Computed values

We ran r2SCAN on P transport along the coincidence interface of Rh(111) with SiO2(0001) (α-quartz, O-terminated) (matched at 13:4 surface cells, rotated by 13.9°, SiO2 strained by -1.5% and -1.5%) (remark: this method missed its lab check; an idealized interface) and found that its energy of substitutional P above the most favourable P configuration there is 0.32 eV and its relative energy of the substitutional P–vacancy pair on Rh sites, referenced to the most stable P state there is 0.50 eV.
When P solute diffusion along the fcc-Ir Σ7 (321)/[-111] symmetric tilt GB is calculated with r2SCAN (remark: this method missed its lab check), the energy of substitutional P above the most favourable P configuration there is 0.00 eV, the relative energy of the substitutional P–vacancy pair on Ir sites, referenced to the most stable P state there is 0.90 eV and the energy of the P interstitial/interstitialcy relative to the lowest-energy P configuration there is 0.08 eV.